First-principles data

compound & space group & case & theory & result \\
\hline
Ti$_{3}$MoW$_{2}$Ge$_{2}$Si & Amm2 & - & r²SCAN & density of states within about 0.4 eV of the Fermi level 0.704 states/eV per atom; highest zone-centre vibration of the computed cell 467.0 cm⁻¹; energy of mixing from Ti3Mo3Ge2Si and Ti3W3Ge2Si in the P-62m structure -1.329 meV/atom \\
CrRh2 & C2/m & - & DFT-LDA & density of states within about 0.4 eV of the Fermi level 1.177 states/eV per atom; largest spin moment on one atom 0.825 μB \\
InGa$_{2}$ & I4$_{1}$/amd & - & PBEsol+D3(BJ) & density of states within about 0.4 eV of the Fermi level 0.429 states/eV per atom \\
Sr$_{8}$RuIr$_{3}$ & Pm$\bar{3}$m & uniaxial strain ε = +1% along [111] & r²SCAN & density of states within about 0.4 eV of the Fermi level 0.726 states/eV per atom; energy relative to the unstrained cell 0.182 meV/atom; uniaxial stress, positive in tension 0.197 GPa \\
Ta3Ir6Cu2Au & Immm & - & r2SCAN+SOC & density of states within about 0.4 eV of the Fermi level 0.552 states/eV per atom \\
Zr$_{3}$NiO & Cmcm & - & r²SCAN & density of states within about 0.4 eV of the Fermi level 0.664 states/eV per atom \\
TmZn$_{2}$ & Imma & - & GGA-PBEsol & density of states within about 0.4 eV of the Fermi level 2.835 states/eV per atom; spin polarisation near the Fermi level -77.78 %; largest spin moment on one atom 1.330 μB \\
NbCr$_{2}$ & I4$_{1}$/amd & - & MS-PBEl & density of states within about 0.4 eV of the Fermi level 1.033 states/eV per atom \\